Simulation summary

Task: estimate the LAK on r²SCAN geometries result for a Ga atom (bonded to 4 O; 3.81 Å from the defect) at an O vacancy holding one H (charge +1; as H on metal; the missing O was bonded to 2 Ga and 1 Zn; nearest metals Ga at 1.8 Å, Zn at 2.1 Å, Ga at 2.7 Å, Ga at 3.6 Å and Ga at 3.6 Å) in amorphous Ga-Zn oxide (Ga:Zn = 2:1) (remark: such values missed their lab check; a learned potential made the glass).
Answer: ⁷¹Ga QCC (C_Q) -12.4 MHz